First-principles data

Crystal  Space group  Case  Theory  Result
beryllium diphosphide  #14  at a pressure of 10 GPa  HSE06  theoretical minimum direct band gap 1.685 eV
W2CoPtNi2  P4mm  -  HSE06  net magnetization 0.5 μB per atom
Cd3Hg2S3Te2  I-4m2  -  SOGGA11  cell volume per atom 32 A^3/atom
LaLiGa  #194  -  PET-OMAD-S (machine-learned potential)  single-crystal elastic constant C44 10.91 GPa; ν_H 0.319; aggregate compressional wave velocity V_P 3.485 km s⁻¹; speed of sound (shear waves, polycrystal) 1.798 km s⁻¹; Debye temperature from elastic constants 213.2 K